In3Se2Cl5 in P3; HSE06+D3; calculated least direct gap 3.28 eV; density 4.37 g/cm³; energy above competing phases 26 meV/atom
tetragonal LiTcO₂F₄ in P4̄2₁m; r2SCAN+rVV10; volume 11.6 Å³/atom
rhombohedral AuSiP in R3m; r2SCAN+rVV10 with independent particles and HSE06's gap; electronic permittivity by independent particles 11.97; spread of the onset of absorption between polarisations 0.03 eV; limiting solar efficiency of a film 500 nm thick 26.0 %; absorption coefficient at 589 nm 16.18 per μm
cubic Lu₂PtZn in Fm3̄m; r2SCAN meta-GGA; density 12.62 g/cm³; energy above competing phases 14 meV/atom; cohesive energy 4.84 eV/atom; states at Fermi level 0.41 per eV per atom
trigonal Li₃LaSb₂ in P3̄m1; r2SCAN with independent particles and G0W0's gap, at 1064 nm; birefringence at 1064 nm, if that lies below the direct gap 0.242; refractive index at 1064 nm, if that lies below the direct gap 4.07
Li2MgGeO4 in C2/m; DFT (PBEsol); static dielectric constant 20.7
orthorhombic Nb₂O₃BrCl₃ in Pna2₁, spin polarisation off; r2SCAN meta-GGA; volume 24.2 Å³/atom
TlNbCl6 in C2/c; r2SCAN, of the electrons alone; birefringence 0.100; refractive index 2.101
tetragonal LiPt₂In in P4/mmm; DFT (PBEsol); formation energy -0.59 eV/atom
orthorhombic CaNiGaGe in Cmcm; r2SCAN, for the best-conducting or the mean polarisation (remark: above a zero of ε1 at 2.49 eV that is too damped to count); energy of the lowest plasmon for the best-conducting or the mean polarisation 13.48 eV
BaNi2Al9 in P6/mmm; r2SCAN meta-GGA; volume 17.8 Å³/atom
monoclinic Sc₂Sn₃S₇ in C2/m; r2SCAN+rVV10; hole mass in the heaviest direction 2.14 mₑ; holes' distance to the next band at their edge 0.16 eV; electrons' least distance to the next band, among the states near their edge 0.87 eV; holes' least distance to the next band, among the states near their edge 0.06 eV